r2SCAN ΔSCF on r2SCAN+rVV10 geometries run on amorphous SiO2 with a surface OH density of 4.1 nm⁻², surface O atom (bonded to Si, and to Mo of the adsorbate; accepting an H bond from O; 0.7 Å below the adsorbate-free surface's top heavy atom) beside reacted Mo(NtBu)2(NMe2)2 (turned into C12H31MoN4 (with H from the slab, on O)), adsorption density 0.34 nm⁻² (remark: its lab check passed, but had no case like this; one small patch, and a learned potential made the glass; the surface is metastable, as it has a lower form; other products may be lower) finished: O 1s BE (vs. E_vac of the adsorbate-free surface, one-point calibration to experiment) = 536.29 eV, XPS chemical shift of O 1s from the substrate component = -1.91 eV, O 1s core-level shift excluding final-state screening, relative to the same line of the substrate = -1.07 eV, ΔBE_final(O 1s) vs. substrate peak = -0.84 eV
r2SCAN ΔSCF on r2SCAN+rVV10 geometries run on hydroxylated (0001) surface of α-Al2O3 with a bridging OH density of 15.3 nm⁻², surface O atom (bonded to 2 Al, and to Ti of the adsorbate; accepting an H bond from O; level with the adsorbate-free surface's top heavy atom) beside the adsorbed product of the step O-H* + TiCl4 → O-TiCl3* + HCl, adsorption density 0.73 nm⁻² (remark: its lab check passed, but had no case like this; the product may have lower forms) finished: O 1s BE (vs. E_vac of the adsorbate-free surface, one-point calibration to experiment) = 534.24 eV, XPS chemical shift of O 1s from the substrate component = 0.00 eV, O 1s core-level shift excluding final-state screening, relative to the same line of the substrate = 0.63 eV, ΔBE_final(O 1s) vs. substrate peak = -0.63 eV
r2SCAN ΔSCF on r2SCAN+rVV10 geometries run on hydroxylated monoclinic HfO2(001), with 7.6 bridging OH per nm², surface O atom (bonded to H and 2 Hf; accepting an H bond from O, donating an H bond to O; 0.2 Å below the adsorbate-free surface's top heavy atom) beside reacted acetic acid (split into C2H3O2 (on Hf) and H (on O)), coverage 0.95 per nm² (remark: its lab check passed, but had no case like this; other products may be lower) finished: O 1s BE (vs. E_vac of the adsorbate-free surface, one-point calibration to experiment) = 536.43 eV, XPS chemical shift of O 1s from the substrate component = 1.13 eV, O 1s core-level shift excluding final-state screening, relative to the same line of the substrate = 0.36 eV, ΔBE_final(O 1s) vs. substrate peak = 0.77 eV